1. SnAt2, Ag on the Sn site in a sheet, 1/12 substitution: r2SCAN+rVV10 calculated widest gap near the Fermi level 1.925 eV, calculated gap between filled and empty levels 0.000 eV